At the PET-OMat-S (machine-learned potential) level, BaCaMgTe3 (space group Cmcm) (-3% (100) biaxial strain) shows a strain energy per atom of 8.440 meV per atom and an avg. in-plane stress (+ = tension) of -1.333 GPa. According to Tersoff (force field), GeSi7 (space group I-42m) (+3% biaxial strain in the (001) plane, other dimensions held) has a strain energy per atom of 22.83 meV per atom and an avg. in-plane stress (+ = tension) of 5.633 GPa. According to GFN1-xTB (tight binding), AsGaInP (space group P3m1) (-0.8% (10-10) biaxial strain) has a strain energy per atom of 1.185 meV per atom and an avg. in-plane stress (+ = tension) of -0.972 GPa. At the BEEF-vdW level, InGaTe2 (space group I4/mcm) (-1.5% uniaxial strain along [100], other dimensions held) shows a strain energy per atom of 0.895 meV per atom and a σ_uniaxial (tensile > 0) of -0.487 GPa. At the HSEsol level, La2Mg2Pd (space group I4/mmm) (+3% (001) biaxial strain) shows a strain energy per atom of 7.609 meV per atom and an avg. in-plane stress (+ = tension) of 1.680 GPa. At the DFT (LDA) level, stannite Cu2CdGeSe4 (space group I-42m) (-3.6% biaxial strain in the (001) plane, other dimensions held) shows a strain energy per atom of 31.87 meV per atom and an avg. in-plane stress (+ = tension) of -6.863 GPa. According to PET-MAD-S 1.6 (machine-learned potential), Ag4CaP2 (space group Cmmm) (+1.6% (001) biaxial strain) has a strain energy per atom of 3.217 meV per atom and an avg. in-plane stress (+ = tension) of 1.700 GPa. At the rVV10 level, Sb4Se3 (space group R-3m) (-2% uniaxial deformation along [1-100]) shows a strain energy per atom of 2.025 meV per atom and a σ_uniaxial (tensile > 0) of -1.044 GPa. At the PET-MAD-S 1.6 (machine-learned potential) level, ZrTaSi (space group I4/mmm) (+3% shear strain between [001] and [100]) shows a strain energy per atom of 3.972 meV per atom and a shear stress component of 2.373 GPa. At the SevenNet-0 (machine-learned potential) level, B20 AlPt (applied [110]–[001] shear of +0.75%) shows a strain energy per atom of 0.089 meV per atom and a shear stress component of 0.254 GPa. At the DFT-PBEsol level, Ag2CdSe3SiTe (space group Cm) ((100) plane strained biaxially by +3%, remaining dimensions unchanged) shows a strain energy per atom of 15.95 meV per atom and an avg. in-plane stress (+ = tension) of 3.072 GPa. At the GFN1-xTB (tight binding) level, GeSi5 (space group I-4m2) (-3% strain along [110], no Poisson relaxation) shows a strain energy per atom of 8.238 meV per atom and a σ_uniaxial (tensile > 0) of -4.015 GPa.